Computed values

[HSE06@PBE] orthorhombic lead(II) chloride, (010)-oriented surface, film 6.7 angstroms in thickness: calculated minimum direct band gap = 3.726 eV [experiment: bulk PbCl2 (orthorhombic, Pnma): band gap = 4.88 eV (298 K)]
[HSE06@PBE] Mo2WS6 in Cm, no. 8, 2D slab, layer count 2: calculated minimum direct band gap = 2.201 eV
[DFT-PBEsol] GaAl5N6 in P31m, no. 157: calculated minimum direct band gap = 3.716 eV
[PBE+D3] NaLuS2 in R-3m, (11-20) surface, 7.6 Å film: calculated minimum direct band gap = 2.474 eV
[DFT-r2SCAN] ordered AlAs0.5Sb0.5 in P3m1, no. 156, (11-20)-oriented surface, film 8.4 angstroms in thickness: calculated minimum direct band gap = 1.698 eV
[r2SCAN0+D4] MgCdZn2O4 in Amm2, (010) surface, 8.0 Å film: calculated minimum direct band gap = 1.521 eV
[HSE06@PBE] antifluorite lithium oxide, (111)-oriented surface, film 15.9 angstroms in thickness: calculated minimum direct band gap = 4.328 eV
[GLLB-SC] BeZn2S2Se in P3m1: calculated minimum direct band gap = 3.486 eV
[DFT-HSE06] rhombohedral Bi2Se3 in R-3m: calculated minimum direct band gap = 0.588 eV [experiment: band gap = 0.28 eV (tetradymite type)]
[HSE06@PBE] brucite MgH2O2 in P-3m1: calculated minimum direct band gap = 6.307 eV
[PBE+D3(BJ)] β-silicon nitride, (0001)-oriented surface, film 5.9 angstroms in thickness: calculated minimum direct band gap = 2.189 eV [experiment: bulk Si3N4 (γ, spinel, Fd-3m): band gap = 5.05 eV (direct)]
[LAK] GaIn2Sb3 in Imm2, no. 44: calculated minimum direct band gap = 0.283 eV